Within Boltzmann transport at a constant relaxation time (r²SCAN's bands fitted to HSE06's, with spin-orbit coupling), kochkarite (PbBi4Te7) (P-3m1, No. 164) (temperature: 600, bands: hse06, doping: 20) is found to have a CRTA Seebeck coefficient α at an n-type carrier density of 10²⁰ cm⁻³ and 600 K of -131 μV/K, a conductivity effective mass at an electron concentration of 10²⁰ cm⁻³ and 600 K of 0.27 m_e, a complexity factor (n-type, 10²⁰ carriers/cm³, 600 K) of 3.0, a peak thermoelectric power factor (PF) for electrons at 600 K with a constant relaxation time of 10 fs of 18.0 μW/(cm K²), an n-type PF_max (best axis, 600 K, τ = 10 fs) of 25.4 μW/(cm K²) and a thermoelectric power factor (PF) anisotropy ratio, best/worst axis, with electron doping optimized for the best axis (T = 600 K) of 8.5.